DFT results

r2SCAN gives polar orthorhombic (Pca21) ZrO2 with Ce on 6.25% of the cation sites ((001) film at +3% biaxial strain, one quasi-random Zr30Ce2O64 cell, lowest unconstrained path found for polarization reversal in 32 formula units) (remark: not checked against measurements; the path passes a structure below both polar states; its saddle is one of uniform reversal) a switching barrier Eb of 1.8 meV per formula unit.